When Y<sub>2</sub>Ga<sub>3</sub>Sn [#25] is calculated with r2SCAN, the average Bader volume of Y is 17.4 Å³, the average Bader volume of Ga is 22.8 Å³ and the average Bader volume of Sn is 29.8 Å³.
We ran r2SCAN on RuRh2Pd [R-3m] and found that its average Bader volume of Ru is 13.2 Å³, its average Bader volume of Rh is 14.0 Å³ and its average Bader volume of Pd is 14.5 Å³.
We ran r2SCAN on Co<sub>4</sub>Cu [#87] and found that its average Bader volume of Co is 10.9 Å³ and its average Bader volume of Cu is 10.9 Å³.
We ran r2SCAN+rVV10 on RbAgSnTe<sub>3</sub> [#11] and found that its average Bader volume of Rb is 29.1 Å³, its average Bader volume of Ag is 21.3 Å³, its average Bader volume of Sn is 21.0 Å³ and its average Bader volume of Te is 43.2 Å³.
When SrCo(PO<sub>4</sub>)<sub>2</sub> [#2] is calculated with r2SCAN+U, the average Bader volume of Sr is 17.2 Å³, the average Bader volume of Co is 8.2 Å³, the average Bader volume of P is 2.9 Å³ and the average Bader volume of O is 15.9 Å³.
We ran r2SCAN+rVV10 on Bi<sub>3</sub>SnS<sub>6</sub> [#11] and found that its average Bader volume of Bi is 22.3 Å³, its average Bader volume of Sn is 20.9 Å³ and its average Bader volume of S is 28.3 Å³.
We ran r2SCAN on Ti<sub>2</sub>Ni<sub>2</sub>Zn [#71] and found that its average Bader volume of Ti is 10.8 Å³, its average Bader volume of Ni is 16.2 Å³ and its average Bader volume of Zn is 14.4 Å³.
When BiRhTeO<sub>6</sub> [#163] is calculated with r2SCAN, the average Bader volume of Bi is 17.8 Å³, the average Bader volume of Rh is 11.9 Å³, the average Bader volume of Te is 8.9 Å³ and the average Bader volume of O is 13.3 Å³.